Task: estimate the transition-state theory on HSE06-D3(BJ)//r2SCAN+rVV10 result for the reaction O-H* + HfCp(OMe)3 → O-Hf(C5H5)(OMe)2* + MeOH (HfCp(OMe)3 = (cyclopentadienyl)trimethoxohafnium) at a full inhibitor layer of butanethiol (bound by BuSH + OH* → C4H9S* + H2O; 3.3 per nm²) on amorphous HfO2 with 6.7 OH per nm² (1.19 nm² cell, gas at 10 Pa) (remark: not checked against measurements; a surface atom is drawn up, over an unknown barrier; an unconfirmed saddle; one patch of a glass that a learned potential made; with estimated vibrations).
Answer: log10 of the net rate per site in s⁻¹ at 150 °C, ignoring competing reactions -10.7, log10 of the net rate per site in s⁻¹ at 250 °C, ignoring competing reactions -10.0 and log10 of the net rate per site in s⁻¹ at 350 °C, ignoring competing reactions -9.5

Q: What does transition-state theory on r2SCAN+rVV10 give for the reaction Mo(PhEt)2 → Mo(PhEt)* + PhEt (Mo(PhEt)2 = bis(ethylbenzene)molybdenum) on TiN(111) ending in a complete oxygen layer at the would-be nitrogen sites, with every third O atom bonded to H (cell footprint 1.62 nm², gas pressure set to 10 Pa) (remark: this method missed its lab check on sticking probabilities; from a constrained structure, not a true saddle; its electronic state is in doubt; with estimated vibrations)?
A: The log10 of the net rate per site in s⁻¹ at 150 °C, ignoring competing reactions is -21.7, the log10 of the net rate per site in s⁻¹ at 250 °C, ignoring competing reactions is -17.5, the log10 of the net rate per site in s⁻¹ at 350 °C, ignoring competing reactions is -14.8 and the log10 of the net rate per site in s⁻¹ at 450 °C, ignoring competing reactions is -12.9.

Task: estimate the transition-state theory on optB88-vdW//r2SCAN+rVV10 result for the reaction Ru(tmm)(CO)3 → Ru(tmm)(CO)2* + CO* (Ru(tmm)(CO)3 = tricarbonyl(trimethylenemethane)ruthenium) at a full inhibitor layer of butyltrihydroxysilane (bound by Si(nBu)(OH)3 → SiC4H11O3* + ½ H2; 5.4 per nm²), less one molecule per cell, on bare Cu(111) (1.48 nm² cell, gas at 10 Pa) (remark: not checked against measurements; a lower path may exist; a surface atom is drawn up, over an unknown barrier; from a constrained structure, not a true saddle; its electronic state is in doubt; the final products' energy is unknown; the inhibitors move aside, over an unknown barrier; the reference layer relaxed to a lower form; with estimated vibrations).
Answer: log10 of the net rate per site in s⁻¹ at 150 °C, ignoring competing reactions -41.4, log10 of the net rate per site in s⁻¹ at 250 °C, ignoring competing reactions -33.7 and log10 of the net rate per site in s⁻¹ at 350 °C, ignoring competing reactions -28.4

Task: estimate the transition-state theory on optB88-vdW//r2SCAN+rVV10 result for the reaction [C4H10O3P]* + Ru(PhEt)(Et-chd) → [C4H10O3P]Ru(PhEt)* + Et-chd (Ru(PhEt)(Et-chd) = (1-ethyl-1,4-cyclohexadiene)(ethylbenzene)ruthenium) at a full inhibitor layer of butylphosphonic acid (bound by BuPO3H2 + OH* → PC4H10O3* + H2O; 0.7 per nm²) on methyl-terminated amorphous SiO2 with residual OH (2.8 Si-CH3 and 1.4 OH per nm²), a model of SiOCH (cell footprint 1.45 nm², gas pressure set to 10 Pa) (remark: not checked against measurements; from a constrained structure, not a true saddle; one patch of a glass that a learned potential made; the constraint may raise the top; the products lie above the transition state; the slab may have a lower form; with estimated vibrations).
Answer: log10 of the net rate per site in s⁻¹ at 150 °C, ignoring competing reactions -24.0, log10 of the net rate per site in s⁻¹ at 250 °C, ignoring competing reactions -19.1 and log10 of the net rate per site in s⁻¹ at 350 °C, ignoring competing reactions -16.3

Task: estimate the transition-state theory on r2SCAN+rVV10 result for the reaction Hf(MeCp)2Me2 → C14H19Hf* + H* (by C-H scission; Hf(MeCp)2Me2 = dimethylbis(methylcyclopentadienyl)hafnium) at a full inhibitor layer of acetylacetone (enol) (bound by Hacac → C5H7O2* + ½ H2; 2.7 per nm²) on bare W(110) (1.48 nm² cell, gas at 10 Pa) (remark: not checked against measurements; a product has no bond to the surface, and might desorb; assumes that the H is carried off; with estimated vibrations).
Answer: log10 of the net rate per site in s⁻¹ at 150 °C, ignoring competing reactions -16.9, log10 of the net rate per site in s⁻¹ at 250 °C, ignoring competing reactions -14.3 and log10 of the net rate per site in s⁻¹ at 350 °C, ignoring competing reactions -12.5